First-principles data

[r2SCAN+rVV10] TlMgSbTe3 (P21/m): calculated band gap = 1.04 eV
[HSE] Rb3Cu2Br2Cl5 (No. 139): calculated band gap = 0.26 eV
[r²SCAN] SrGeRuO6 (P-31c): calculated band gap = 0.49 eV
[HSE] Rb4AgPu3S8 (No. 166): calculated band gap = 0.00 eV
[HSE] C8H7N3O2 (No. 2): calculated band gap = 3.74 eV
[HSE] RbK3(NO3)4 (No. 155): calculated band gap = 5.11 eV
[HSE] CaLaCuSeS2 (Cmcm): calculated band gap = 2.17 eV
[HSE] Na2H2P2O6·6H2O (C2/c): calculated band gap = 6.83 eV
[HSE] plattnerite (PbO2): calculated band gap = 0.00 eV [experiment: optical gap 1.7 eV (β)]
[HSE] Sc2CrH6 (No. 225): calculated band gap = 1.43 eV
[HSE] LiTlFe2Br8 (No. 12): calculated band gap = 2.71 eV
[r²SCAN] CaNiCu2 (No. 166): calculated band gap = 0.00 eV
[HSE] K5V3Cl12 (No. 189): calculated band gap = 0.00 eV
[HSE] BaAs2P (C2/m): calculated band gap = 0.91 eV
[HSE] V(CO3)2 (No. 122): calculated band gap = 2.34 eV
[HSE] LiGd2RuO6 (No. 14): calculated band gap = 2.57 eV